1. BiSb (P21/m, #11), 4/4 SL: GGA-PBE avg. distance from Bi to its 3 NNs 3.074 Å, avg. distance from Sb to its 3 NNs 2.982 Å